First-principles data

formula	space group	system	method	remark	result
AmI2	P21/c	(001) surface, 7.6 Å film	r2SCAN meta-GGA	-	net magnetization 2.33 Bohr magnetons per atom
BaGaP2O8	P-3	Ge substituting for P, 1 in 6	DFT (PBEsol)	-	ΔE_sub 5.63 eV
LaCuIn	P31m, #157	magnesium substitutional on indium (Mg_In), 1 in every 9 substituted	DFT (PBEsol)	-	N(E) within ~0.4 eV of E_F 0.694 states/eV per atom
Ta2AlC MAX phase	P63/mmc	Co substituting for Ta, 1 in 16	r2SCAN meta-GGA	-	a-axis length 3.077 angstrom; c lattice constant 13.77 angstrom; average nearest-neighbor distance at the 3-coordinate dopant site 2.075 angstrom; ΔV/V (per-atom volumes) -1.191 %
TiFe4In	F-43m	neutral Fe-on-Ti antisite, 24-atom cell	r2SCAN meta-GGA	doubtful	N(E) within ~0.4 eV of E_F 0.761 states/eV per atom; spin polarization near the Fermi level -39.96 %; cell spin magnetic moment 36 μB; maximum site-projected spin moment 3.021 μB
SnPt₂S₂Se₄	C2/m, #12	neutral platinum-on-selenium antisite (Pt_Se) (next to 3 Pt), pure-element reservoirs, 27-atom supercell	DFT-LDA	doubtful: it includes the strain energy of another functional's geometry	ΔE_f 1.89 eV
barium indate(001) surface	C2/m, #12	5.9 Å thin film	HSE06 hybrid DFT	-	avg. NN distance r_NN 2.130 angstrom; slab thickness between the outermost nuclei 5.085 angstrom; shortest interatomic distance 1.989 angstrom
TaPtAl(110) surface	F4̄3m, #216	14.9 Å thin film	DFT (PBEsol)	-	surface formation energy 2.60 J/m2